Computed values

| Formula | Symmetry | Case | Theory | Remark | Result | lab value |
|---|---|---|---|---|---|---|
| CuPt-ordered In2PAs | R3m | +1% uniaxial strain along [0001], other dimensions held | PBE | - | computed band gap 0.00 eV | - |
| trigonal HfMoN2 | P-3m1 | - | PET-OMAD-S (machine-learned potential) | - | lowest optical phonon at the zone centre (negative if imaginary) 133.9 cm⁻¹ | - |
| tetragonal SrTiO3 | - | - | PBE | - | lattice constant a 5.557 Å; lattice constant c 7.897 Å; density 4.997 g/cm³; mean distance to the nearest neighbour 2.111 Å | a = 5.51, c = 7.798 Å (tetragonal, below 105 K); SrTiO3 (Pm-3m): density = 5.13 g/cm³ (synthetic) |
| hexagonal HfRhGe | P-62m | at 2 GPa | SCAN | - | density of states within about 0.2 eV of the Fermi level 0.571 states/eV per atom | - |
| PtSe2 | - | ultrathin sheet | HSE06 | - | computed smallest direct gap 2.188 eV | - |
| Sn | Fd-3m | at 8 GPa | HSE06@PBE | doubtful: the step to a band edge, which was taken from another method's bands, may not hold here | computed band gap 0.69 eV | Sn (α (gray tin), Fd-3m) at ambient pressure: band gap = 0.0 eV (zero-gap) |
| Sr2ZrSnO6 | I4/m | +1.5% biaxial strain in the (001) plane | r2SCAN | - | lattice constant a 5.829 Å; lattice constant c 8.206 Å; density 5.732 g/cm³; mean distance to the nearest neighbour 2.181 Å; shortest distance from O to its first shell of neighbours 2.038 Å; longest distance from O to its first shell of neighbours 2.109 Å | - |
| SiO2 | I41/amd | - | PBE | - | density 3.763 g/cm³; mean distance to the nearest neighbour 1.773 Å; lattice constant a 3.525 Å; lattice constant c 8.534 Å; shortest distance from Si to another atom 1.773 Å | SiO2 (phase not stated): density = 2.65 g/cm³ (crystalline) |
| monoclinic Li2TaNbO6 | C2 | -0.5% uniaxial strain along [001] | PBE | doubtful | hole mass (harmonic mean over directions) 1.496 m_e | - |
| WMoS4 | - | sheet, +3% uniaxial strain in its plane, at right angles to a shortest lattice vector | PBEsol | - | electron affinity 4.19 eV | - |
| monoclinic HfZrPtP | P21/m | on the lattice of HfZrNiP | PBE | - | density of states within about 0.2 eV of the Fermi level 0.450 states/eV per atom | - |
| rhombohedral LiYPCl | R3m | +1.5% biaxial strain in the (0001) plane | PBE+D3(BJ) | - | volume 21.6 Å³ per atom | - |
| rhombohedral PbZnSeTe | R3m | - | LDA | doubtful: the gap is so narrow that the bands may be inverted | hole mass (harmonic mean over directions) 0.335 m_e | - |
| rhombohedral Zr3N | R-3c | - | PET-OMAD-S (machine-learned potential) | - | volume 17.5 Å³ per atom | - |
| hexagonal La2GeMoN4 | P-6m2 | - | LAK | - | formation energy -0.37 eV per atom | - |
| NaCl-type NaI | - | at 2 GPa | PBE | - | computed smallest direct gap 4.086 eV | NaI (Fm-3m) at ambient pressure: band gap = 5.8 eV |
| InBN2 | P3m1 | - | LDA | - | formation energy -0.13 eV per atom | - |
| tetragonal CaSn2ZnO4 | I4mm | +1% biaxial strain in the (001) plane | PBE+D3(BJ) | - | computed smallest direct gap 1.762 eV | - |
| orthorhombic LaTaCoAu | Amm2 | - | LDA | - | density of states within about 0.2 eV of the Fermi level 0.868 states/eV per atom; mean Fermi velocity 3.004 10⁵ m/s | - |
| orthorhombic TiVCo2Si2 | Pmc21 | +2.4% uniaxial strain along [001], other dimensions held | PET-OMat-S (machine-learned potential) | - | energy relative to the unstrained cell 6.203 meV/atom; uniaxial stress, positive in tension 6.568 GPa | - |
| GaB4N5 | R3m | +2% biaxial strain in the (10-10) plane | GFN1-xTB (tight binding) | doubtful: the gap is so narrow that the bands may be inverted | hole mass (harmonic mean over directions) 2.893 m_e | - |
| trigonal SrCd2F6 | P-3m1 | on the lattice of SrCa2F6 | PBEsol | - | elastic constant C33 122.1 GPa; elastic constant C44 39.49 GPa; Poisson's ratio (Hill average) 0.353; longitudinal speed of sound in a polycrystal 4.732 km/s; transverse speed of sound in a polycrystal 2.254 km/s; elastic Debye temperature 312.1 K | - |
| CrVBi2 | P-3m1 | +0.8% biaxial strain in the (0001) plane | SevenNet-0 (machine-learned potential) | doubtful: it relaxed to a cell whose proportions differ from the given one's by over 8% | energy relative to the unstrained cell 0.667 meV/atom; mean in-plane stress, positive in tension 0.607 GPa | - |
| cubic CsSnBr3 | Pm-3m | +2.4% biaxial strain in the (001) plane | PBEsol | - | computed smallest direct gap 0.397 eV | - |
| TaWS4 | P-6m2 | +1.5% biaxial strain in the (0001) plane | PBE+D3(BJ) | - | lattice constant a 3.276 Å; lattice constant c 11.99 Å; density 7.345 g/cm³; mean distance to the nearest neighbour 2.447 Å; shortest distance from Ta to its first shell of neighbours 2.461 Å; longest distance from Ta to its first shell of neighbours 2.461 Å | - |
| rhombohedral Hf3N2 | R3m | +1.5% biaxial strain in the (0001) plane | PBEsol | - | density of states within about 0.2 eV of the Fermi level 0.625 states/eV per atom; energy relative to the unstrained cell 7.305 meV/atom; mean in-plane stress, positive in tension 5.463 GPa | - |
| trigonal NaAgCl2 | P-3m1 | - | PBEsol | - | hole mass (harmonic mean over directions) 1.304 m_e | - |
| rhombohedral Sc8AlInN10 | R-3m | at 6 GPa | PBE | - | lattice constant a 3.162 Å; lattice constant c 76.76 Å; density 4.809 g/cm³; mean distance to the nearest neighbour 2.219 Å; shortest distance from Sc to its first shell of neighbours 2.210 Å; longest distance from Sc to its first shell of neighbours 2.241 Å | - |
| cubic GeSb | F-43m | - | LDA | - | computed band gap 0.00 eV | - |
| MnFeCo2 | P4mm | +1% uniaxial strain along [100], other dimensions held | WC | doubtful | density of states within about 0.2 eV of the Fermi level 1.358 states/eV per atom; mean Fermi velocity 2.621 10⁵ m/s; spin polarisation near the Fermi level -18.50 %; largest spin moment on one atom 1.910 μB; energy relative to the unstrained cell 1.090 meV/atom; uniaxial stress, positive in tension 3.974 GPa | - |
| BaSrTi2O6 | P4/mmm | - | PBEsol | - | formation energy -3.27 eV per atom | - |
| hexagonal perovskite RbNiCl3 | - | - | r2SCAN | doubtful | electron effective mass 5.19 electron masses | - |